First-principles data

We ran HISS on interstitial N near the a-HfO$_{2}$/a-InGaZn$_{4}$O$_{7}$ interface (0.6 Å into the amorphous HfO2 from interface 2, bonded to 3 O at charge +5, bonded to 1 Hf + 1 In + 1 O + 1 Zn at charge -1) (remark: one site in one model; a metastable level in HSE06; includes a wider rearrangement of the stack; the defect moves or rebonds away from this site; not converged with the cell's size; the same calculation in HSE06 missed its lab check) and found that its E(0/-1) − E$_{V}$, with E$_{V}$ of amorphous InGaZn$_{4}$O$_{7}$ is 3.10 eV.